DFT results

formula; space group; functional; result
cubic FeRuIrGa; F-43m; DFT-r2SCAN; "shear modulus G 121 GPa; Young's modulus 312 GPa; negative ratio of transverse to axial strain 0.29; ρ 12.9 g/cc; bulk modulus (K) 249 GPa; universal anisotropy index (5G_V/G_R + K_V/K_R − 6) 0.24"
monoclinic Ba₃Zn₂Bi₄; C2/m; r2SCAN+rVV10; bulk modulus K 33 GPa